| Crystal | Symmetry | Functional | Average volume per atom [Å^3/atom] |
|---|---|---|---|
| CrB-type YCo | - | r²SCAN+SOC | 20.1 |
| VTaC₂ | #166 | r²SCAN | 10.1 |
| ordered Ga₂.₅Al₀.₅N₂As | #156 | GGA-PBEsol | 14.7 |
| PdGeTe | #31 | HISS+SOC | 21.3 |